Computed values

[r²SCAN] alpha-Mg3Bi2 (space group P-3m1), Bi 4f core level, reference: bismuth, in space group 166: binding energy E_B (E_VBM = 0) = 156.49 eV, core-level ΔE_b = -0.51 eV, core-level shift excluding final-state screening = -0.68 eV, final-state screening contribution to the chemical shift = 0.17 eV